Computed values

Compound & Symmetry & Case & Method & Remark & Result \\
\hline
Nb$_{2}$Ni & I4/mcm, no. 140 & - & DFT-HSE06 & - & c$_{33}$ 347.5 GPa; c$_{44}$ 69.21 GPa; largest normal-mode wavenumber at the simulation cell's Brillouin-zone center 336.1 cm-1; Poisson's ratio from the Hill-averaged bulk and shear moduli 0.369; speed of sound (longitudinal, polycrystalline) 5.739 km/s; aggregate shear-wave velocity V$_{S}$ 2.612 km/s \\
AuCu$_{2}$Zn & I$\bar{4}$m2, no. 119 & - & DFT-PBEsol & - & bulk modulus K 156 GPa \\
Ag$_{2}$CdGeSe$_{2}$Te$_{2}$ & Fmm2, no. 42 & - & EV93 & doubtful: the gap is so narrow that the bands may be crossed or inverted & theoretical E$_{g}$ 0.11 eV \\
SrAg$_{5}$Cd & I$\bar{4}$m2, no. 119 & on the lattice of SrAg5In & DFT-HSE06 & - & theoretical E$_{g}$ 0.00 eV \\